{"compound": "clean Si(100)-p(2×2) buckled-dimer surface after addition of 1.7 F atoms per nm²", "system": "recoil ejection of SiF from the surface, surface-normal impulse toward the vacuum on all of SiF, linked to the slab by 3 Si–Si bonds, its Si located 1.51 Å below the uppermost atom, 1.18 nm² cell at 0 K", "method": "r²SCAN molecular dynamics", "remark": "not checked against measurements", "outward kinetic energy left to the SiF once it has escaped (estimated after a recoil of 8.285 eV) [eV]": 0.80, "outward kinetic energy left to the SiF once it has escaped (estimated after a recoil of 8.741 eV) [eV]": 1.34}
{"compound": "Ta", "space_group": "Im-3m", "system": "slip by 1/2[1-11] on (110), under 2% compressive biaxial strain in the plane", "method": "r2SCAN meta-GGA", "remark": "not checked against measurements", "unstable stacking fault energy (relaxed only along the normal) [mJ/m²]": 742, "fraction of the slip at the energy's maximum (relaxed only along the normal)": 0.5, "greatest restoring stress (relaxed only along the normal) [GPa]": 8.44}
{"compound": "Al2O3/As-terminated In0.5Ga0.5As(001)", "system": "In atom (bonded to 4 As at 2.61 to 2.62 Å; 8.4 Å into the In0.5Ga0.5As from the interface) in a stack", "method": "PBEsol ΔSCF on HSE06 geometries", "remark": "atoms' shifts narrowly missed their lab check; one small model of the interface; the alloy is an ordered stand-in", "core-level In 3d binding-energy shift (relative to the mean line inside the In0.5Ga0.5As) [eV]": 0.00, "initial-state part of the In 3d shift (relative to the mean line inside the In0.5Ga0.5As) [eV]": 0.00, "final-state (screening) part of the In 3d shift (relative to the mean line inside the In0.5Ga0.5As) [eV]": 0.00}
{"compound": "polar o-HfO2 (101) (bulk Pmn2_1, free-standing slab, 8 cation layers)", "system": "indexing cell: 3.4 × 5.1 × 3.8 Å, surfaces: bare, face naming: by as-cut polarization", "method": "PBEsol on r²SCAN+rVV10 geometries", "remark": "not checked against measurements; the film left that phase as it relaxed, and what it became depends on the search", "excess energy per surface area (mean of both faces, relative to the crystal) [J/m²]": 1.643, "energy relative to the bulk monoclinic (P21/c) phase [meV per cation]": 450.2, "vacuum level at the polarization's positive face minus that at its negative face [eV]": 0.06}
{"compound": "a-SiO2 with an OH site density of 4.1 sites/nm²", "system": "reaction O-H* + MoO2Cl2 → O-MoO2Cl* + HCl at a full inhibitor layer of butanoic acid (bound by nPrCOOH + OH* → C4H7O2* + H2O; 3.4 per nm²), 1.45 nm² supercell", "method": "rev-vdW-DF2//r²SCAN+rVV10", "remark": "not checked against measurements; an unconfirmed saddle; one patch of a glass that a learned potential made; the slab has a lower form", "transition-state energy (relative to the separated reactants) [eV]": 1.01, "activation barrier (from the adsorbed state) [eV]": 1.64}
{"compound": "wurtzite GaN", "space_group": "P63mc", "system": "interstitial Si, charge +4", "method": "r2SCAN meta-GGA", "distance from Si to Ga (the nearest Ga) [Å]": 2.50, "stretching force constant between Si and Ga (the nearest Ga) [eV/Å²]": 7.7, "distance from Si to Ga (the 2nd nearest Ga) [Å]": 2.57, "stretching force constant between Si and Ga (the 2nd nearest Ga) [eV/Å²]": 6.9}
{"compound": "amorphous-phase Ga2O3", "system": "Ga atom (neighbours O at 1.81, 1.90, 1.92 and 2.03 Å; nearest metal Ga at 2.84 Å; 2.18 Å from the defect) at an O vacancy holding one H (charge 0; as H on metal; the missing O was bonded to 2 Ga; nearest metals Ga at 1.2 Å, Ga at 2.2 Å, Ga at 3.2 Å, Ga at 3.5 Å and Ga at 3.5 Å)", "method": "HSE06 on r²SCAN geometries", "remark": "a learned potential made the glass; this form is never the stable one in HSE06", "net s spin on the atom (in its PAW sphere) [electrons]": 0.010, "net p spin on the atom (in its PAW sphere) [electrons]": 0.016, "net d spin on the atom (in its PAW sphere) [electrons]": 0.008}
{"compound": "free-standing ZrO2 slab (parent phase: monoclinic P21/c, orientation: (-101), cation layers: 4)", "system": "clean surface", "method": "one-shot HSE06 on r²SCAN+rVV10 orbitals and geometries", "remark": "not checked against measurements; the film left that phase as it relaxed, and what it became depends on the search", "excess energy per surface area (mean of both faces, relative to the crystal) [J/m²]": 1.275, "energy relative to the bulk monoclinic (P21/c) phase [meV per cation]": 703.7}
{"compound": "bond-breaking step that turns adsorbed IrF6 into adsorbed IrF5 plus fluorine adatom on Al/Ir-terminated IrAl(110)", "method": "r²SCAN+rVV10//rev-vdW-DF2", "remark": "the same calculation in rev-vdW-DF2 missed its lab check; the surface itself rearranges; it probably has a faster way to split", "activation barrier from the adsorbed reactant [eV]": 0.04, "energy of the transition state relative to the gas-phase reactant [eV]": -4.51}
{"compound": "polar o-ZrO2 with 6.25% of the cations replaced by Y and 1.56% of the O sites left vacant as compensation", "system": "cell relaxed to zero stress, single Zr30Y2O63 SQS, all units switched together through Pbcm, oxygen penetrating the cation planes", "method": "r2SCAN meta-GGA", "remark": "not checked against measurements", "switching barrier [meV per formula unit]": 144.4, "energy of the reversed state relative to the start, with the dopants left in place [meV per formula unit]": 2.6, "spontaneous polarization (half the charge switched along c) [μC/cm²]": 67.9}
{"compound": "CF4 adsorbed on bare θ-TaN(0001), ending in Ta", "system": "coverage 1.12 per nm², intact", "method": "r²SCAN+rVV10", "remark": "the surface is metastable, as it has a lower form", "shortest nonbonded distance from adsorbate F to surface Ta [Å]": 3.59, "largest change in C-F bond length on adsorption [Å]": -0.002}
{"compound": "Au", "space_group": "Fm-3m", "system": "As on Au's site at the coherent twin boundary on (111)", "method": "PBEsol on rescaled r²SCAN geometries (VASP)", "remark": "not checked against measurements", "segregation energy (on the site nearest the fault plane, negative if bound) [eV]": -0.050}